Simulation summary

According to r²SCAN+rVV10, amorphous B36Si27N24C13 at 2.659 g/cm³ (remark: a learned potential made the glass) has a Young's modulus of 257.564 GPa, a bond length (mean) of 1.781 Å, a per-atom formation energy of -0.252 eV per atom and a mean normal stress (positive in compression) of -2.134 GPa. At the r²SCAN+rVV10 level, a-C-Si (33 at.% Si, balance C, ρ = 2.594 g/cm³) (remark: a learned potential made the glass) shows a Young's modulus of 242.502 GPa, a bond length (mean) of 1.786 Å, a per-atom formation energy of 0.450 eV per atom and a mean normal stress (positive in compression) of -1.573 GPa. According to r²SCAN+rVV10, amorphous carbon-hydrogen (65 at.% C and 35 at.% H, ρ = 1.672 g/cm³) (remark: a learned potential made the glass) has a Young's modulus of 97.386 GPa, an average CN of 3.194, a bond length (mean) of 1.438 Å, a per-atom formation energy of 0.181 eV per atom and a mean normal stress (positive in compression) of 1.131 GPa. According to r²SCAN+rVV10, a-Si0.61N0.23C0.11O0.05 (ρ = 2.734 g/cm³) (remark: a learned potential made the glass) has a Young's modulus of 184.814 GPa, a bond length (mean) of 1.981 Å, a per-atom formation energy of -0.442 eV per atom and a mean normal stress (positive in compression) of -0.163 GPa. At the r²SCAN+rVV10 level, amorphous Si83H10N7 at 2.344 g/cm³ (remark: a learned potential made the glass) shows a Young's modulus of 109.387 GPa, a bond length (mean) of 2.281 Å, a per-atom formation energy of 0.138 eV per atom and a mean normal stress (positive in compression) of 1.536 GPa. According to r²SCAN+rVV10, a-Si-N-C (39 at.% N and 16 at.% C, balance Si, ρ = 2.666 g/cm³) (remark: a learned potential made the glass) has a Young's modulus of 226.116 GPa, a bond length (mean) of 1.819 Å, a per-atom formation energy of -0.589 eV per atom and a mean normal stress (positive in compression) of -9.279 GPa.